First-principles data

monoclinic La$_6$P$_3$SeS$_2$ [#12] by r²SCAN+rVV10 -> ρλ along the worst axis 21.2 ×10⁻¹⁶ Ω m²
CaMg2Rh2 [P4/mbm] by r2SCAN meta-GGA -> ρλ along the worst axis 22.9 ×10⁻¹⁶ Ω m²